Computed values

compound & space group & method & result & lab value \\
\hline
wurtzite BeO & P63mc & DFT (r2SCAN) & high-frequency relative permittivity 2.95; wavenumber of the lowest optical phonon at the Γ point 340 cm⁻¹; max. Gamma-point phonon frequency (incl. LO/TO splitting) 1112 cm⁻¹; mean infrared-active phonon frequency 720 cm⁻¹ & electronic permittivity 2.9 (from n squared) \\
BaSrSiO$_3$(CN$_2$) & R3c, #161 & PBE0 & high-frequency relative permittivity 2.73; wavenumber of the lowest optical phonon at the Γ point 19 cm⁻¹; max. Gamma-point phonon frequency (incl. LO/TO splitting) 2203 cm⁻¹ & - \\